Task: estimate the HISS result for Sb incorporated on the Zn sublattice in ZnO (spin-polarized, total moment 0 μB at charge state +3 and 1 μB at charge state +2, not the lowest-energy structure but a metastable one at charge state +3) (remark: one charge is never the lowest (negative U); such barriers missed their lab check, and real ones can be far lower).
Answer: hole capture barrier Eb (classical, CCD, initial charge state q = +2) 0.13 eV